DFT results

* bare Cu(111) vs. a-Al2O3 (7.2 OH/nm²), initial uptake of trimethylaluminium after the inhibitor bis(dimethylamino)dimethylsilane (100 Pa; a full layer wherever it stays), precursor partial pressure 10 Pa: transition-state theory on r2SCAN+rVV10 (no better than guessing on published processes) (remark: this method missed its lab check on sticking probabilities; first steps on ideal surfaces, not a film's selectivity; one patch of a glass that a learned potential made; the limits are for a further step that takes 1 s or no time; the slab has a lower form; this approach missed its lab check on selectivity) lower limit of log10 of the uptake-rate ratio Cu(111)/Al2O3 at 150 °C -2.6, upper estimate of log10 of the uptake rate on Cu(111) relative to Al2O3 at 150 °C 0.0